Compound; Space group; Theory; Mixing energy relative to Bi and As in the R-3m structure [meV atom⁻¹]
BiAs7; R3m, #160; PBEsol; 46.26